Simulation summary

Formula	Space group	Case	Functional	Remark	DOS near EF (about ±0.2 eV) [states/eV per atom]	DOS spin polarization near EF [%]
CoFe	R3̄m	(101̄0) face, 5.0 Å film	PBEsol	doubtful	1.278	-66.40